PBEsol+DMFT run on Sc4MoIr3 (I4/mmm) finished: largest lasting moment of a d shell in the paramagnet = 0.717 μB, largest instantaneous moment of a d shell = 1.854 μB, mass enhancement of the quasiparticles = 1.280